First-principles data

| compound | space group | case | functional | remark | result |
|---|---|---|---|---|---|
| triclinic gold indium silicide (Au4InSi) | P-1, triclinic | neutral Au-site vacancy (site 3 of 4), cell size N_atoms = 36 | DFT (r2SCAN) | - | DOS near EF (about ±0.4 eV) 0.299 states/eV per atom |
| ilmenite-type ZnSnO3 | R-3 | W substituting for Zn, 1 in 8 | DFT (PBEsol) | doubtful: the moment doesn't fit the electron count, so bands are partly filled on this k-mesh | net spin magnetisation per cell 1.482 Bohr magnetons; largest local spin magnetic moment μ_spin 0.649 Bohr magnetons |
| monoclinic Cu5PdIn2SnSb | Pm, monoclinic | - | DFT (r2SCAN) | - | calculated density 8.583 g/cm³; mean NN distance 2.564 Å; cell parameter a 5.336 Å; lattice parameter b 4.274 Å; lattice parameter c 7.585 Å; conventional-cell β 90.11 degrees |
| stannite Cu2ZnSiTe4 | I-42m | Zr substituting for Zn, 1 in 5 | DFT (PBEsol) | doubtful | net spin magnetisation per cell 0.493 Bohr magnetons; largest local spin magnetic moment μ_spin 0.209 Bohr magnetons |
| Cu2AgAuGa4O8 | C2/m | - | MACE-MPA-0 (machine-learned potential) | - | transverse elastic wave velocity in the polycrystal 2.545 km/s; θD from the mean sound velocity 371.1 K |
| Ba2Sr6Au | Fm-3m | - | DFT (PBEsol) | - | polycrystalline longitudinal sound velocity 2.453 km/s; transverse elastic wave velocity in the polycrystal 1.289 km/s; θD from the mean sound velocity 116.3 K |
| rhombohedral Ba-La-Pt compound BaLa2Pt | R-3m, rhombohedral | (11-20) surface, 4.2 Å thick | hybrid DFT (HSE06) | - | computed bandgap 0.00 eV |
| orthorhombic CdGeAsP | I212121, orthorhombic | - | MACE-MPA-0 (machine-learned potential) | - | V/N 24.6 Å³ per atom |
| monoclinic molybdenum tungsten boride (MoWB4) | Cm, monoclinic | - | TM | - | computed bandgap 0.00 eV |
| monoclinic LaPbO2Cl | P21/m, monoclinic | - | HSE12 | - | computed bandgap 4.56 eV |
| monoclinic rubidium calcium bromide (Rb2CaBr4) | C2/m, monoclinic | (100) surface, 12.2 Å thick | hybrid DFT (HSE06) | - | computed bandgap 5.23 eV |
| rhombohedral barium nickel germanide (BaNi2Ge) | R-3m, rhombohedral | Fe atom occupying a Ni lattice site, 1 out of 16 | DFT (PBEsol) | - | DOS near EF (about ±0.4 eV) 0.717 states/eV per atom; spin polarization near the Fermi level -4.56 %; net spin magnetisation per cell 2.119 Bohr magnetons; largest local spin magnetic moment μ_spin 2.096 Bohr magnetons |